First-principles data

Crystal; Space group; Theory; Result
AuCu3-type LaPb3; -; DFT-r2SCAN; "optical absorption per unit volume of a small spherical particle in water between 400 and 700 nm 14 μm²/μm³; optical absorption per unit volume of a small spherical particle in water between 700 and 1350 nm 3.1 μm²/μm³"
Ag2MnGeS4; I-42m; r2SCAN shifted to the HSE06 gap; "n(E ⊥ c) at 589 nm 2.74; refractive index at 589 nm for light polarized along c 2.84"
Sr2Cu3AgSb4; P-4m2; DFT-r2SCAN; mean imaginary part of the interband dielectric function from 800 to 2500 nm 13
Be2Te7Cl6; Pnnm; r2SCAN+rVV10; "average atomic basin volume of beryllium from Bader analysis 1.8 Å3; average atomic basin volume of tellurium from Bader analysis 35.4 Å3; average atomic basin volume of chlorine from Bader analysis 31.0 Å3"
Sc12Cu6Sn; Im-3; DFT-r2SCAN; "Sc 3d orbital occupancy per atom 1.9; centre of gravity of the occupied Sc 3d states with respect to the Fermi energy -1.54 eV; Cu 3d orbital occupancy per atom 9.6; centre of gravity of the occupied Cu 3d states with respect to the Fermi energy -3.82 eV; Sn 5s orbital occupancy per atom 1.4; centre of gravity of the occupied Sn 5s states with respect to the Fermi energy -8.19 eV"
Ca4RhAg; P4/mmm; DFT-r2SCAN; ρλ along the worst axis 31.8 ×10⁻¹⁶ Ω m²
C8H6N2O; P21/c; r2SCAN+rVV10; "⟨q_Bader⟩(C) 0.24 e; ⟨q_Bader⟩(H) 0.16 e; ⟨q_Bader⟩(O) -1.24 e; ⟨q_Bader⟩(N) -0.80 e"
V3MoMn4; Pmmm; DFT-r2SCAN; mean imaginary part of the interband dielectric function from 800 to 2500 nm 28